Calculated properties

HfTiSi2S8 [No. 119] | PET-OMat-S (machine-learned potential) | maximum zone-centre phonon frequency ω_max of the modelled cell 576.7 cm^-1
ReSSe [No. 216] | PBEsol | maximum zone-centre phonon frequency ω_max of the modelled cell 466.5 cm^-1 | Voigt-Reuss-Hill Poisson ratio ν_VRH 0.254 | longitudinal sound velocity vl (polycrystalline) 4.365 km/s | transverse elastic wave velocity in the polycrystal 2.508 km/s | Debye temperature derived from elastic moduli 313.9 K
KLiBe2P2 [No. 12] | HSE06 | maximum zone-centre phonon frequency ω_max of the modelled cell 660.1 cm^-1
Sc2O3 [No. 167] | r2SCAN | maximum zone-centre phonon frequency ω_max of the modelled cell 649.3 cm^-1
CsCN [No. 59] | HSE06 | maximum zone-centre phonon frequency ω_max of the modelled cell 2172 cm^-1
AsTaO4 [No. 30] | r2SCAN | maximum zone-centre phonon frequency ω_max of the modelled cell 839.5 cm^-1
ScInGa2N4 [No. 8] | HSE12s | maximum zone-centre phonon frequency ω_max of the modelled cell 697.7 cm^-1
Al2In2N2PAs [No. 1] | CHGNet 0.3.0 (machine-learned potential) | maximum zone-centre phonon frequency ω_max of the modelled cell 470.8 cm^-1 | energy relative to the composition-weighted average of In4N2PAs and Al4N2PAs in their I-4 forms -42.59 meV atom⁻¹
Mg2Hg4Se5S [No. 8] | HSE06 | maximum zone-centre phonon frequency ω_max of the modelled cell 325.1 cm^-1 | energy relative to the composition-weighted average of MgHg2S3 and MgHg2Se3 in their Imm2 forms -2.829 meV atom⁻¹
CsKCd2OSe2 [Cm] | HSE06 | maximum zone-centre phonon frequency ω_max of the modelled cell 567.8 cm^-1 | energy relative to the composition-weighted average of Cs2Cd2OSe2 and K2Cd2OSe2 in their C2/m forms 6.586 meV atom⁻¹
CrAu5 [No. 65], -2.25% biaxial strain in (001), no Poisson relaxation | MACE-MPA-0 (machine-learned potential) | maximum zone-centre phonon frequency ω_max of the modelled cell 192.2 cm^-1 | E(ε) − E(0) 17.23 meV atom⁻¹ | mean in-plane stress (negative in compression) -7.391 GPa
PbGe3Sn2S2Se4 [No. 38] | SevenNet-0 (machine-learned potential) | maximum zone-centre phonon frequency ω_max of the modelled cell 231.1 cm^-1
AsTeCl [No. 12] | optB88-vdW | maximum zone-centre phonon frequency ω_max of the modelled cell 230.1 cm^-1
Hg4Se3S [No. 38] | PBEsol | maximum zone-centre phonon frequency ω_max of the modelled cell 238.6 cm^-1 | energy relative to the composition-weighted average of HgS and HgSe in their P42/mnm forms 4.230 meV atom⁻¹
Pd3PtAl8 [No. 221] | PBEsol | maximum zone-centre phonon frequency ω_max of the modelled cell 322.6 cm^-1 | energy relative to the composition-weighted average of PdAl2 and PtAl2 in their Fm-3m forms 1.437 meV atom⁻¹
CaPd2Pb [No. 71] | MACE-MPA-0 (machine-learned potential) | maximum zone-centre phonon frequency ω_max of the modelled cell 188.1 cm^-1
K2GaCl5 [No. 107] | r2SCAN+D3(BJ)-ATM | maximum zone-centre phonon frequency ω_max of the modelled cell 375.1 cm^-1
SrPbHf2S6 [No. 44] | PBEsol | maximum zone-centre phonon frequency ω_max of the modelled cell 426.9 cm^-1
Pb4Se3Te [No. 12] | HSEsol | maximum zone-centre phonon frequency ω_max of the modelled cell 138.0 cm^-1
In3P2As [No. 21] | PBEsol | maximum zone-centre phonon frequency ω_max of the modelled cell 320.1 cm^-1
CsLiCdTeSe [No. 20] | AM05 | maximum zone-centre phonon frequency ω_max of the modelled cell 305.1 cm^-1 | energy relative to the composition-weighted average of CsLiCdTe2 and CsLiCdSe2 in their I-4m2 forms 7.522 meV atom⁻¹
BaSr2Y4O9 [R3] | r2SCAN | maximum zone-centre phonon frequency ω_max of the modelled cell 640.5 cm^-1 | energy relative to the composition-weighted average of Sr3Y4O9 and Ba3Y4O9 in their R3 forms 2.197 meV atom⁻¹
TaV3Pt4Al4 [No. 215] | HSE06 | maximum zone-centre phonon frequency ω_max of the modelled cell 361.8 cm^-1 | energy relative to the composition-weighted average of TaPtAl and VPtAl in their F-43m forms 12.62 meV atom⁻¹
ZrPdAl [No. 74] | PBEsol | maximum zone-centre phonon frequency ω_max of the modelled cell 442.8 cm^-1